At the LDA (VWN) level, rhombohedral TaW2B6 [R-3m] (remark: doubtful: it includes the strain energy of another functional's geometry) shows an energy of mixing from TaB2 and WB2 in the P6/mmm structure of -11.16 meV/atom.